Within DD-r2SCAN, the complex formed by O at the P position and Zn at the Ga position in zinc-blende GaP (global-minimum configuration found for each charge state) (remark: the pair may not be bound; not checked against measurements) is found to have a transition level ε(0/2-) measured from the VBM of 1.96 eV, a ∂(ε(0/-2) − E_VBM)/∂P of -5 meV/GPa and a pressure dependence of the (0/-2) level depth below E_C, d(E_C − E_T)/dP of -13 meV/GPa.

The complex formed by Sr at the Hf position and an O monovacancy in ZrHfO4 (Pc, no. 7) (chemically ordered alloy, most stable configuration at every charge state) was studied in HSE06 (remark: not checked against measurements), where its transition level ε(-/2-) measured from the VBM equals 4.80 eV, its ∂(ε(-1/-2) − E_VBM)/∂P equals 9 meV/GPa and its pressure dependence of the (-1/-2) level depth below E_C, d(E_C − E_T)/dP equals 2 meV/GPa.

Er at the Mo position in 3R-MoS2 (R3m, no. 160) was studied in G0W0@r2SCAN + r2SCAN+rVV10 relaxation energies (remark: the carriers may be the host's own; not converged with the cell's size; not checked against measurements; 4f levels left out), where its transition level ε(-/2-) measured from the VBM equals 0.80 eV.

The complex formed by B at the Al position and a N monovacancy in wurtzite AlN (P63mc, no. 186) (total spin moment of 0 μB in the +1 charge state and 1 μB in the 0 charge state) was studied in HSE06, where its transition level ε(+/0) measured from the VBM equals 4.64 eV and its transition level ε(+/0) measured down from the CBM equals 0.96 eV.

Within HSE06, W on Ga's site in Ga3AlP4 (P-43m) (an ordered alloy) (remark: spin-orbit coupling matters here, and is left out; less sure for a partly filled d or f shell) is found to have a transition level ε(+/0) measured from the VBM of 1.17 eV, a transition level ε(+/0) measured down from the CBM of 1.12 eV, a transition level ε(0/-) measured from the VBM of 1.83 eV and a transition level ε(0/-) measured down from the CBM of 0.46 eV.

Within HISS, As at the Al position in alpha-Al2O3 (total spin moment of 0 μB in the +2 charge state and 1 μB in the +1 charge state) (remark: one charge is never the lowest (negative U); this method missed its lab check) is found to have a transition level ε(2+/+) measured from the VBM of 4.85 eV and a transition level ε(2+/+) measured down from the CBM of 4.60 eV.

Sc on Hf's site next to a vacancy of O in HfO2 (Pca21) (in its lowest form at each charge) was studied in DD-r2SCAN (remark: not checked against measurements), where its transition level ε(+/0) measured from the VBM equals 4.45 eV, its ∂(ε(+1/0) − E_VBM)/∂P equals -6 meV/GPa and its pressure dependence of the (+1/0) level depth below E_C, d(E_C − E_T)/dP equals 17 meV/GPa.

Within HSE06, Cl on N's site beside Cl on N's site in free-standing monolayer h-BN (remark: the same atoms are lower as another defect; such values missed their lab check) is found to have a transition level ε(0/-) measured from the VBM of 4.68 eV and a CTL (0/-1) w.r.t. vacuum of -1.89 eV.

An interstitial Al atom in ZnMgO2 (Pmc21, no. 26) (ordered alloy) was studied in r2SCAN with HSE06 band edges (remark: a lower state may be missing; an unsure finite-size correction; the host's gap may be too narrow; the carriers probably lie mostly on the host's atoms), where its transition level ε(3+/+) measured from the VBM equals 3.09 eV and its transition level ε(3+/+) measured down from the CBM equals 0.78 eV.

Within G0W0@r2SCAN + r2SCAN relaxation energies, As at the O position in rhombohedral YOF (remark: an unsure finite-size correction; the carriers may be the host's own; a charge may not be stable; the host's gap may be too narrow; not converged with the cell's size; not checked against measurements) is found to have a transition level ε(7+/5+) measured from the VBM of 1.15 eV.

Ti on Si's site next to a vacancy of Si in 4H-SiC (P63mc) (on the hexagonal site of Si and the quasi-cubic site of Si, net spin 2 μB at charge -2 and 1 μB at charge -3) was studied in HSE06, where its transition level ε(2-/3-) measured from the VBM equals 2.60 eV and its transition level ε(2-/3-) measured down from the CBM equals 0.54 eV.

Within r2SCAN with HSE06 band edges, Ir at the Sc position in Al7ScN8 (Cm, no. 8) (ordered alloy) (remark: spin-orbit coupling matters here, and is left out; less sure for a partly filled d or f shell; a charge may not be stable; an unsure finite-size correction; the carriers may be the host's own; the host's gap may be too narrow) is found to have a transition level ε(3+/2+) measured from the VBM of 0.13 eV and a transition level ε(3+/2+) measured down from the CBM of 5.22 eV.

Within DD-RSH-CAM, Rh at the Mg position in rutile MgF2 (remark: less sure for a partly filled d or f shell; the carriers may be the host's own; a charge may not be stable; the host's gap may be too wide) is found to have a transition level ε(2+/+) measured from the VBM of 3.47 eV and a transition level ε(2+/+) measured down from the CBM of 10.74 eV.

an adsorbed Al adatom on a free-standing single puckered layer of GeS was studied in HSE06 (remark: the defect holds the carrier little better than the perfect sheet does; such values missed their lab check), where its transition level ε(2+/+) measured from the VBM equals -0.50 eV, its transition level ε(2+/+) measured down from the CBM equals 2.96 eV and its CTL (+2/+1) w.r.t. vacuum equals -6.09 eV.

Within DD-r2SCAN, the complex formed by Sn at the Ga position and W at the In position in ZnGaInO4 (P2/m, no. 10) (cation-ordered model, 6-fold O-coordinated In site, mean neighbour distance 2.19 Å, spin moment 1 μB at charge +3 and 2 μB at charge +2) (remark: the same atoms are lower as another defect; the pair isn't bound at some charges) is found to have a transition level ε(3+/2+) measured from the VBM of 2.73 eV and a transition level ε(3+/2+) measured down from the CBM of 1.35 eV.

Within HSE06, P at the Ga position in luzonite-type AlGa3As4 (ordered alloy) is found to have a transition level ε(2+/+) measured from the VBM of 0.75 eV, a transition level ε(2+/+) measured down from the CBM of 0.92 eV, a transition level ε(+/0) measured from the VBM of 1.07 eV and a transition level ε(+/0) measured down from the CBM of 0.60 eV.

As on Si's site next to As on Si's site in diamond cubic Si (Fd-3m) (net spin 1 μB at charge +1 and 0 μB at charge 0) was studied in HSE06 (remark: it has rearranged away from the named sites; the pair isn't bound at some charges), where its transition level ε(+/0) measured from the VBM equals 0.85 eV and its transition level ε(+/0) measured down from the CBM equals 0.29 eV.

Within r²SCAN, Y at the Ge position in quartz-type GeO2 (total spin moment of 1 μB in the +2 charge state and 2 μB in the +1 charge state) (remark: it has rearranged away from the named sites; the same atoms are lower as another defect; the spin is unsure; may be a broken-symmetry spin state; one charge would lose its carrier to a band; this method missed its lab check) is found to have a transition level ε(2+/+) measured from the VBM of -0.27 eV and a transition level ε(2+/+) measured down from the CBM of 4.48 eV.

Within HSE06, Ir at the In position in AlIn3As4 (P-43m, no. 215) (ordered alloy) (remark: spin-orbit coupling matters here, and is left out; less sure for a partly filled d or f shell) is found to have a transition level ε(+/0) measured from the VBM of 0.48 eV and a transition level ε(+/0) measured down from the CBM of 0.56 eV.

an excess W atom in non-crystalline Si2N2O (mean over the most stable site of each cell) was studied in DD-PBE0 on r2SCAN geometries (remark: not checked against measurements; a learned potential made the glass; the guest binds to a flaw of the glass in some cells), where its transition level ε(3+/2+) measured from the VBM equals 0.88 eV, its transition level ε(2+/+) measured from the VBM equals 1.83 eV and its transition level ε(+/0) measured from the VBM equals 2.85 eV.

An interstitial Si atom in CuAu-ordered AlGaAs2 (ordered alloy) was studied in G0W0@r2SCAN + r2SCAN relaxation energies (remark: a lower state may be missing; a charge may not be stable; not converged with the cell's size; not checked against measurements), where its transition level ε(0/-) measured from the VBM equals 1.86 eV and its transition level ε(-/2-) measured from the VBM equals 1.83 eV.

Ga at the La position in rhombohedral AlLaO3 was studied in HSE06 (remark: r2SCAN misplaces the host's 4f levels; the host's gap may be too narrow), where its transition level ε(0/2-) measured from the VBM equals 3.36 eV and its transition level ε(0/2-) measured down from the CBM equals 2.12 eV.

an extra Ni atom in amorphous silicon oxycarbide with 9% C and no H (mean over cells' lowest sites) was studied in DD-PBE0 on r2SCAN geometries (remark: not checked against measurements; the glass is a bond-switching model), where its transition level ε(2+/+) measured from the VBM equals 2.97 eV and its transition level ε(+/-) measured from the VBM equals 4.81 eV.

Within r²SCAN, the complex formed by Zn at the In position and an In monovacancy in cubic In2O3 (at In sites with 6 O neighbors (average 2.18 Å) and 6 O neighbors (average 2.19 Å), spin moment 3 μB in the +1 charge state and 2 μB in the 0 charge state) (remark: the same atoms are lower as another defect; the spin is unsure; this method missed its lab check) is found to have a transition level ε(+/0) measured from the VBM of 0.26 eV and a transition level ε(+/0) measured down from the CBM of 1.41 eV.